{"formula": "Sc4SeS2", "sg": "#166", "case": "Al as a dilute alloying solute", "xc": "r2SCAN", "remark": "it replaces Se", "solution energy E_sol at solute saturation [eV]": 1.16, "change in volume on solute incorporation [Å³ per solute atom]": 3.4}
{"formula": "tetragonal Zr2Cu", "case": "Mn as a dilute alloying solute", "xc": "r2SCAN", "remark": "it replaces Cu", "solution energy E_sol at solute saturation [eV]": 0.68, "change in volume on solute incorporation [Å³ per solute atom]": 2.7, "μ_solute [μ_B]": 3.5}
{"formula": "ZrPdCuSi2", "sg": "#119", "case": "Se as a dilute alloying solute", "xc": "r2SCAN", "remark": "it replaces Si", "solution energy E_sol at solute saturation [eV]": 2.49, "change in volume on solute incorporation [Å³ per solute atom]": 5.8}
{"formula": "gupeiite (Fe3Si)", "case": "As as a dilute alloying solute", "xc": "r2SCAN", "remark": "it replaces Si", "solution energy E_sol at solute saturation [eV]": 0.59, "change in volume on solute incorporation [Å³ per solute atom]": 2.9}
{"formula": "L12 Mn3Ge", "case": "Sr as a dilute alloying solute", "xc": "r2SCAN", "remark": "it replaces Mn", "solution energy E_sol at solute saturation [eV]": 4.65, "change in volume on solute incorporation [Å³ per solute atom]": 33.4}
{"formula": "Hf6CO", "sg": "#163", "case": "Cu as a dilute alloying solute", "xc": "r2SCAN", "remark": "it replaces O", "solution energy E_sol at solute saturation [eV]": 2.36, "change in volume on solute incorporation [Å³ per solute atom]": 14.4}
{"formula": "ThRh2Ge2", "sg": "#139", "case": "dilute B replacing Ge", "xc": "r2SCAN", "solution energy E_sol at solute saturation [eV]": 0.71, "change in volume on solute incorporation [Å³ per solute atom]": -7.1}
{"formula": "hexagonal WC", "sg": "#187", "case": "In as a dilute alloying solute", "xc": "r2SCAN", "remark": "it replaces W", "solution energy E_sol at solute saturation [eV]": 5.48, "change in volume on solute incorporation [Å³ per solute atom]": 4.9}
{"formula": "L10 FePt", "sg": "P4/mmm", "case": "dilute Co solute", "xc": "r2SCAN", "remark": "it replaces Fe", "solution energy E_sol at solute saturation [eV]": -0.01, "change in volume on solute incorporation [Å³ per solute atom]": -0.5, "μ_solute [μ_B]": 2.2}
{"formula": "ZrRhSn", "sg": "#190", "case": "Ir as a dilute alloying solute", "xc": "r2SCAN", "remark": "it replaces Rh", "solution energy E_sol at solute saturation [eV]": -0.11, "change in volume on solute incorporation [Å³ per solute atom]": 0.4}
{"formula": "ZrNi2Zn20", "sg": "#227", "case": "Nb as a dilute alloying solute", "xc": "r2SCAN", "remark": "it replaces Zr", "solution energy E_sol at solute saturation [eV]": -0.44, "change in volume on solute incorporation [Å³ per solute atom]": -6.0}
{"formula": "La10Si8O3", "sg": "P6/mmm", "case": "dilute Co solute", "xc": "r2SCAN", "remark": "it replaces Si", "solution energy E_sol at solute saturation [eV]": 0.73, "change in volume on solute incorporation [Å³ per solute atom]": -3.9, "μ_solute [μ_B]": 0.8}
{"formula": "Ni2GeSi", "sg": "#11", "case": "P as a dilute alloying solute", "xc": "r2SCAN", "remark": "it replaces Si", "solution energy E_sol at solute saturation [eV]": 0.06, "change in volume on solute incorporation [Å³ per solute atom]": 0.1}
{"formula": "Co2Ge", "sg": "#62", "case": "Sb as a dilute alloying solute", "xc": "r2SCAN", "remark": "it replaces Ge", "solution energy E_sol at solute saturation [eV]": 0.90, "change in volume on solute incorporation [Å³ per solute atom]": 6.6}
{"formula": "CrNiP", "sg": "#62", "case": "Co as a dilute alloying solute", "xc": "r2SCAN", "remark": "it replaces Ni", "solution energy E_sol at solute saturation [eV]": 0.07, "change in volume on solute incorporation [Å³ per solute atom]": -2.4}
{"formula": "VGe2", "sg": "#180", "case": "Ga as a dilute alloying solute", "xc": "r2SCAN", "remark": "it replaces Ge", "solution energy E_sol at solute saturation [eV]": -0.06, "change in volume on solute incorporation [Å³ per solute atom]": -0.4}